Simulation summary

Task: estimate the ωB97X-D3(BJ) result for the gas-phase metathesis of Pt(CH3)2(CO)2 with SiH3N(CH3)2 to form Pt(N(CH3)2)(CH3)(CO)2 and SiH3CH3.
Answer: length of the newly formed Pt–N bond in the first product 2.01 Å, first-product Mayer bond order for the newly created Pt–N bond 0.75, Pt Hirshfeld charge (first product) 0.32 e, r(Si–C) for the bond formed in the second product 1.87 Å, MBO of the newly formed Si–C bond in product 2 1.10 and net charge on Si in the second product from Hirshfeld population analysis 0.31 e